Computed values

## anti-CdI2-type Ti2O (P-3m1)
r2SCAN meta-GGA results
mean atomic volume: 12.2 A^3/atom

## KOsOCl<sub>4</sub> (C2/m, monoclinic), -0.8% uniaxial strain along [010]
r2SCAN+D3(BJ) results
remark: doubtful: the k-mesh, or the interpolation on it, may be too coarse
net magnetic moment μ: 0.14 μ_B/atom

## Cu<sub>2</sub>CrCl<sub>6</sub> (R3, rhombohedral)
r2SCAN+rVV10 results
theoretical E<sub>g</sub>: 0.00 eV

## Pb4MnSe2Te3 (I4mm), +1.2% biaxial strain in the (001) plane
HSE06 hybrid DFT results
remark: not the ground state
net magnetic moment μ: 0.50 μ_B/atom

## Ti5In4Ga (P4/mmm), +3% uniaxial strain along [110]
r2SCAN meta-GGA results
average Poisson strain: -0.892 %

## Fe<sub>3</sub>AlSiGe (P4mm, tetragonal)
r2SCAN meta-GGA results
D<sub>calc</sub>: 7.427 g/cc
avg. NN distance r<sub>NN</sub>: 2.393 angstrom

## VRuCoIn (P4mm, tetragonal)
r2SCAN meta-GGA results
mean atomic volume: 14.3 A^3/atom

## D03 Fe<sub>3</sub>Si, +1.2% uniaxial strain along [001]
HSE06 hybrid DFT results
theoretical E<sub>g</sub>: 0.00 eV
experiment: unstrained Fe3Si (Fm-3m): band gap 0 eV (metallic, no gap)

## La2MoWN6 (R3)
PET-OMat-S (machine-learned potential) results
ΔH<sub>f</sub>: -1.04 eV per atom

## RaPtCl<sub>6</sub> (R-3m, rhombohedral)
BEEF-vdW results
remark: doubtful
hole conductivity effective mass (directional harmonic mean): 3.503 m_e

## Zn<sub>3</sub>Hg<sub>3</sub>Se<sub>5</sub>Te (C2/m, monoclinic)
r2SCAN meta-GGA results
electronic DOS in a window of about ±0.4 eV centered on the Fermi energy: 0.258 states/eV per atom

## NiAl<sub>2</sub>Cu<sub>5</sub> (Pmmm, orthorhombic)
DFT (PBEsol) results
electronic DOS in a window of about ±0.2 eV centered on the Fermi energy: 0.377 states/eV per atom

## V<sub>2</sub>IrRh (Cmmm, orthorhombic), +3.6% shear strain between [100] and [001]
HISS results
electronic DOS in a window of about ±0.2 eV centered on the Fermi energy: 0.158 states/eV per atom

## Mo3Ir2Ni (P-6m2)
DFT (PBEsol) results
remark: without LO-TO splitting
highest-frequency Γ mode without LO–TO splitting: 252 cm-1

## Fe2Au3Ge (P63/mmc)
DFT-LDA results
electronic DOS in a window of about ±0.4 eV centered on the Fermi energy: 0.789 states/eV per atom
spin polarization ratio near the Fermi energy: -60.15 %
max. atomic spin moment m<sub>s</sub>: 3.084 μB

## Co<sub>4</sub>Fe<sub>3</sub>Ni (P-4m2, tetragonal), at 12 GPa
DFT (PBEsol) results
ΔV/V<sub>0</sub>: -4.883 %